{"formula": "shorted metal-ferroelectric-metal structure of Pca2_1 Hf0.5Zr0.5O2(001) with Mo(110) as top and bottom electrodes", "case": "8 cation planes thick, ordered alloy, bcc Mo strained to fit the film, abrupt single-domain model, polarization counted from cubic fluorite, at the interface that the polarization points toward", "xc": "r2SCAN+rVV10", "remark": "not checked against measurements; the film reconstructed here", "interfacial Zr–Mo contact density (Zr in the film, Mo in the electrode) [per nm²]": 13.9, "shortest contact distance between film Zr and electrode Mo atoms [Å]": 2.80, "mean contact distance d(Zr_film–Mo_electrode) [Å]": 3.18}